Computed values

Formula	Case	Functional	Remark	Result
clean Si0.5Ge0.5(100)-p(2×2) with buckled dimers	Si atom (in SiH3; bonded to 3 H, and to Ge of the surface) of reacted trisilylamine (split into SiH3 (on Ge) and H6NSi2 (on Si)), coverage 0.82 per nm²	HSE06 ΔSCF on r²SCAN+rVV10 geometries	its lab check passed, but had no case like this; one random arrangement of the alloy; other products may be lower	E_B(Si 2p3/2) (adsorbate-free surface E_vac = 0, calibrated to one experimental line) 105.10 eV; Si 2p3/2 binding energy shift relative to the substrate peak 0.88 eV
beta-Si3N4 (10-10) (clean surface)	surface Si atom (bonded to 3 N and H; 0.3 Å above the adsorbate-free surface's top heavy atom) beside intact adsorbed ZnEt2, coverage 0.76 per nm²	PBEsol ΔSCF on r²SCAN+rVV10 geometries	its lab check passed, but had no case like this; at best metastable, as a reacted form is lower	E_B(Si 2p3/2) (adsorbate-free surface E_vac = 0, calibrated to one experimental line) 107.15 eV; Si 2p3/2 binding energy shift relative to the substrate peak -0.12 eV
hydroxylated α-cristobalite SiO2(101) (single silanols, 4.9 OH/nm²)	Si atom (in a molecule with no bond to the surface; bonded to 2 O and 2 C) of intact adsorbed SiMe2(OMe)2, coverage 0.61 per nm²	HSE06 ΔSCF on r²SCAN+rVV10 geometries	its lab check passed, but had no case like this	E_B(Si 2p3/2) (adsorbate-free surface E_vac = 0, calibrated to one experimental line) 107.42 eV; Si 2p3/2 binding energy shift relative to the substrate peak -1.27 eV
hydroxylated monoclinic HfO2(-111) slab carrying 2.3 terminal OH groups, 2.3 bridging OH groups and 2.3 H2O molecules per square nanometer of surface	Si atom (in Cl4Si2; bonded to 3 Cl and Si) of reacted Si2Cl6 (split into Cl4Si2 (on O) and 2 × Cl (on Hf)), coverage 0.76 per nm²	HSE06 ΔSCF on r²SCAN+rVV10 geometries	its lab check passed, but had no case like this; other products may be lower	E_B(Si 2p3/2) (adsorbate-free surface E_vac = 0, calibrated to one experimental line) 107.54 eV
Si(100)-(2×1) with the dangling bond of every dimer atom saturated by one H	surface Si atom (bonded to 3 Si, and to C of the adsorbate; level with the adsorbate-free surface's top heavy atom) beside the adsorbed product of the step Si-H* + CoCp2 → Si-C5H5* + CoH(C5H5), coverage 0.85 per nm²	HSE06 ΔSCF on r²SCAN+rVV10 geometries	the product may have lower forms	E_B(Si 2p3/2) (adsorbate-free surface E_vac = 0, calibrated to one experimental line) 104.31 eV; Si 2p3/2 binding energy shift relative to the substrate peak 0.40 eV